Formula & Space group & Case & Theory & Result \\
\hline
GaAl4As5 & I-4 & - & PET-MAD-S 1.6 (machine-learned potential) & heat of formation -0.58 eV per atom \\
Bi2 In2 Se5 & P-3m1 & (0001) in-plane biaxial strain of -4.5% & HSE06+D3(BJ) & calculated energy gap 0.00 eV \\
Co1 Mn3 & Pmmm & - & LDA & total magnetic moment per atom 0.00 μB per atom \\
Ag2 Cu3 Ni1 & P2/m & - & PBEsol & K_0 155 GPa \\